First-principles data

We ran LDA on a (010) surface slab of FeNiB2 (≈9-Å-thick layer with the outermost Fe substituted by Co, indices in the ordered crystal's lattice basis) and found that its work function is 5.30 eV.
When the O3-sodium cobalt oxide (11-20) surface (4.4-Å-thick slab) is calculated with PW91, the work function is 3.53 eV.
When the TlInBi2 (100) surface (Pmma) (9.7-Å-thick slab) is calculated with r2SCAN, the work function is 3.79 eV.
When the LiPt (11-20) surface (P-6m2) (5.5-Å-thick slab) is calculated with LDA, the work function is 4.07 eV.
When an atomically thin sheet of NbSSe (R3m) (number of layers: 2) is calculated with optB88-vdW (remark: doubtful), the work function is 5.89 eV.
We ran PBEsol on the HfV3 (010) surface (Cmmm) (9.2-Å-thick slab) and found that its work function is 4.31 eV.
When the W5Mo2 (001) surface (C2/m) (10.5-Å-thick slab) is calculated with optB88-vdW, the work function is 3.56 eV.
When the PtNiSi2 (010) surface (Pmc21) (17.6-Å-thick slab) is calculated with PBEsol, the work function is 4.81 eV.
When a (100) film of LaScTe (about 9 Å thick (on the ordered crystal's own axes), with Nb for the outermost Sc) is calculated with r2SCAN, the work function is 3.00 eV.
When the titanium nitride (110) surface (5.9-Å-thick slab) is calculated with WC, the work function is 3.05 eV. In the lab, TiN (Fm-3m) shows a work function of 4.7 eV.
We ran PBEsol on a (110) surface slab of AuCu (~10 Å thick) and found that its work function is 4.92 eV.
When the WGe (001) surface (P213) (7.5-Å-thick slab) is calculated with r2SCAN, the work function is 4.31 eV.
We ran PBEsol on the Ge6SiC (11-20) surface (P3m1) (5.7-Å-thick slab) and found that its work function is 4.74 eV.
We ran r²SCAN+D3(BJ) on a sheet of alpha-AgF2 (Pbca) (2 layers) and found that its work function is 6.95 eV.
When an atomically thin sheet of PdNb2S3Se3 (Cm) (1-layer slab) is calculated with rev-vdW-DF2 (remark: doubtful), the work function is 5.61 eV.
When the cubic zirconium nitride (001) surface (11.4-Å-thick slab) is calculated with BLYP, the work function is 2.09 eV. When ZrN (Fm-3m) is measured, the work function is 3.9 eV.
We ran PBE+D3(BJ) on an atomically thin sheet of TaPbPCl (P3m1) (1-layer slab) (remark: doubtful) and found that its work function is 3.79 eV.
We ran r2SCAN on the RuNiAl2 (110) surface (P4/mmm) (10.5-Å-thick slab) and found that its work function is 4.85 eV.
We ran PBE on the LaCo2B2 (100) surface (I4/mmm) (7.1-Å-thick slab) and found that its work function is 3.80 eV.
When the SrCaSi (010) surface (Pnma) (4.9-Å-thick slab) is calculated with PBEsol, the work function is 2.19 eV.
We ran PBEsol on the CrMn2Se3 (100) surface (Immm) (3.7-Å-thick slab) and found that its work function is 4.45 eV.
When the fluorite-type nickel disilicide (111) surface (9.4-Å-thick slab) is calculated with PBE, the work function is 4.51 eV. Measurements on NiSi2 (Fm-3m) find a work function of 5.03 eV.
We ran PBE on the (100) surface of NbW (Cmmm) (4.8 Å film) and found that its work function is 3.73 eV.
We ran r2SCAN on the W3Mo2 (110) surface (I4/mmm) (8.9-Å-thick slab) and found that its work function is 4.80 eV.